First-principles data

gaseous RuCp(CO), name: carbonyl(cyclopentadienyl)ruthenium; CCSD(T)//ωB97X-D3(BJ) (remark: not checked against measurements); vertical ionization energy 6.54 eV; adiabatic ionization energy 6.37 eV; vertical electron affinity 1.04 eV; adiabatic electron affinity 1.29 eV; anion vertical detachment energy 1.52 eV
gaseous W(CO)4(N2), name: tetracarbonyl(dinitrogen)tungsten; PBE0-D3(BJ)//ωB97X-D3(BJ) (remark: not checked against measurements); vertical ionization energy 8.23 eV; adiabatic ionization energy 8.16 eV; vertical electron affinity 1.87 eV; adiabatic electron affinity 2.11 eV; anion vertical detachment energy 2.22 eV
gaseous SiHCl3, name: trichlorosilane (TCS); PBE0-D3(BJ)//ωB97X-D3(BJ); vertical ionization energy 11.45 eV; adiabatic ionization energy 11.13 eV
gaseous CH2FCl, name: chlorofluoromethane; r2SCAN-D4//ωB97X-D3(BJ) (remark: this method's mean absolute error is over its lab check's limit); vertical ionization energy 11.42 eV
gaseous GeF, name: fluorogermylidyne radical; r2SCAN-D4//ωB97X-D3(BJ) (remark: not checked against measurements); vertical ionization energy 7.72 eV; adiabatic ionization energy 7.63 eV; vertical electron affinity 1.05 eV; adiabatic electron affinity 1.12 eV; anion vertical detachment energy 1.21 eV
gaseous In(NCO), name: (isocyanato)indium; B2GP-PLYP-D3(BJ)//ωB97X-D3(BJ) (remark: not checked against measurements); vertical ionization energy 9.70 eV; adiabatic ionization energy 9.42 eV; vertical electron affinity 0.47 eV; adiabatic electron affinity 0.59 eV; anion vertical detachment energy 0.68 eV
gaseous CO2, name: carbon dioxide; r2SCAN-D4//ωB97X-D3(BJ) (remark: this method's mean absolute error is over its lab check's limit); vertical ionization energy 13.67 eV
gaseous TaOBr, name: bromooxotantalum; CCSD(T)//ωB97X-D3(BJ) (remark: not checked against measurements; a ground state's spin is unsure); vertical ionization energy 7.98 eV; adiabatic ionization energy 7.78 eV; vertical electron affinity 1.90 eV; adiabatic electron affinity 2.02 eV
gaseous ZnCl2(NCMe), name: (acetonitrile)dichlorozinc; B2GP-PLYP-D3(BJ)//ωB97X-D3(BJ) (remark: not checked against measurements); vertical ionization energy 10.26 eV; adiabatic ionization energy 9.57 eV; adiabatic electron affinity (the anion is in loosely held pieces) 0.94 eV; anion vertical detachment energy (the anion is in loosely held pieces) 2.83 eV
gaseous GeH2(NMe3), name: dihydrido(trimethylamine)germanium; CCSD(T)//ωB97X-D3(BJ) (remark: not checked against measurements); vertical ionization energy 7.62 eV; adiabatic ionization energy 6.97 eV; adiabatic electron affinity (the anion is in loosely held pieces) 0.02 eV; anion vertical detachment energy (the anion is in loosely held pieces) 1.24 eV
gaseous GeHI, name: iodogermylene; ωB97M-V//ωB97X-D3(BJ); vertical ionization energy 9.04 eV
gaseous CF3C≡CF, name: tetrafluoropropyne; ωB97M-V//ωB97X-D3(BJ); vertical ionization energy 11.88 eV; adiabatic ionization energy 11.48 eV; adiabatic electron affinity 0.79 eV
gaseous Ru(allyl)I(CO), name: (allyl)(carbonyl)iodoruthenium; PBE0-D3(BJ)//ωB97X-D3(BJ) (remark: not checked against measurements); vertical ionization energy 8.22 eV; adiabatic ionization energy 7.94 eV; adiabatic electron affinity 1.91 eV
gaseous GeClBr, name: bromochlorogermylene; PBE0-D3(BJ)//ωB97X-D3(BJ); vertical ionization energy 10.03 eV
gaseous SBr, name: sulfur monobromide; ωB97M-V//ωB97X-D3(BJ) (remark: not checked against measurements); vertical ionization energy 9.48 eV; vertical electron affinity 2.38 eV; adiabatic electron affinity 2.52 eV; anion vertical detachment energy 2.61 eV
gaseous As(O)H, name: hydridooxoarsenic; B2GP-PLYP-D3(BJ)//ωB97X-D3(BJ) (remark: not checked against measurements); vertical ionization energy 10.29 eV; adiabatic ionization energy (the cation is rearranged) 8.19 eV; vertical electron affinity 1.09 eV; adiabatic electron affinity 1.26 eV; anion vertical detachment energy 1.28 eV
gaseous CH2=C=CH2, name: allene; ωB97M-V//ωB97X-D3(BJ); vertical ionization energy 10.08 eV; adiabatic ionization energy 9.44 eV
gaseous Pd(PF3)3, name: tris(trifluorophosphine)palladium; PBE0-D3(BJ)//ωB97X-D3(BJ) (remark: not checked against measurements); vertical ionization energy 9.51 eV; adiabatic ionization energy 8.30 eV; vertical electron affinity 1.06 eV; adiabatic electron affinity 1.46 eV; anion vertical detachment energy 1.86 eV
gaseous GaMe3(C2H4), name: (ethylene)trimethylgallium; CCSD(T)//ωB97X-D3(BJ) (remark: not checked against measurements); vertical ionization energy 9.28 eV; adiabatic ionization energy 8.24 eV; adiabatic electron affinity 0.37 eV; anion vertical detachment energy 1.72 eV
gaseous MoCl3(NCMe)2, name: bis(acetonitrile)trichloromolybdenum; B2GP-PLYP-D3(BJ)//ωB97X-D3(BJ) (remark: not checked against measurements); vertical ionization energy 6.47 eV; adiabatic ionization energy 5.91 eV; vertical electron affinity 0.76 eV; adiabatic electron affinity (the anion is in loosely held pieces) 1.63 eV; anion vertical detachment energy (the anion is in loosely held pieces) 3.02 eV
gaseous CFClI2, name: chlorofluorodiiodomethane; B2GP-PLYP-D3(BJ)//ωB97X-D3(BJ); vertical ionization energy 9.40 eV
gaseous GaMe2I, name: iododimethylgallium; ωB97M-V//ωB97X-D3(BJ); vertical ionization energy 9.09 eV
gaseous TeEtCl, name: chloro(ethyl)tellurium; r2SCAN-D4//ωB97X-D3(BJ) (remark: not checked against measurements); vertical ionization energy 8.10 eV; adiabatic ionization energy 8.06 eV; vertical electron affinity 0.51 eV; adiabatic electron affinity 1.61 eV; anion vertical detachment energy 2.50 eV
gaseous ZrCl4(NMe3), name: tetrachloro(trimethylamine)zirconium; PBE0-D3(BJ)//ωB97X-D3(BJ) (remark: not checked against measurements); vertical ionization energy 10.21 eV; adiabatic ionization energy (the cation is in loosely held pieces) 8.23 eV; vertical electron affinity 0.79 eV; adiabatic electron affinity 1.19 eV; anion vertical detachment energy 1.53 eV
gaseous Si2Me6, name: hexamethyldisilane; r2SCAN-D4//ωB97X-D3(BJ) (remark: not checked against measurements); vertical ionization energy 8.31 eV; adiabatic ionization energy 7.49 eV
gaseous SiH2(CO), name: carbonyldihydridosilicon; PBE0-D3(BJ)//ωB97X-D3(BJ) (remark: not checked against measurements); vertical ionization energy 8.97 eV; adiabatic ionization energy 8.45 eV; adiabatic electron affinity 0.63 eV; anion vertical detachment energy 1.44 eV
gaseous AlBr3(C2H4), name: tribromo(ethylene)aluminium; r2SCAN-D4//ωB97X-D3(BJ) (remark: not checked against measurements); vertical ionization energy 9.62 eV; adiabatic ionization energy 9.44 eV; vertical electron affinity 0.34 eV; adiabatic electron affinity 2.15 eV; anion vertical detachment energy 3.27 eV
gaseous IrO2F2, name: difluorodioxoiridium; B2GP-PLYP-D3(BJ)//ωB97X-D3(BJ) (remark: not checked against measurements; spin-contaminated); vertical ionization energy 10.09 eV; adiabatic ionization energy 10.12 eV; vertical electron affinity 2.82 eV; adiabatic electron affinity 4.89 eV
gaseous GaHMeCl, name: chlorohydrido(methyl)gallium; ωB97M-V//ωB97X-D3(BJ); vertical ionization energy 10.52 eV
gaseous Nb(NMe2)2, name: bis(dimethylamido)niobium; PBE0-D3(BJ)//ωB97X-D3(BJ) (remark: not checked against measurements); vertical ionization energy 5.96 eV; adiabatic ionization energy 5.61 eV; vertical electron affinity 0.11 eV; adiabatic electron affinity 0.15 eV; anion vertical detachment energy 0.17 eV
gaseous B(tBu)Cl2, name: (tert-butyl)dichloroborane; CCSD(T)//ωB97X-D3(BJ); vertical ionization energy 10.72 eV; adiabatic ionization energy 9.77 eV
gaseous P(OMe)3, name: trimethoxyphosphine; ωB97M-V//ωB97X-D3(BJ) (remark: not checked against measurements); vertical ionization energy 9.20 eV; adiabatic ionization energy 8.16 eV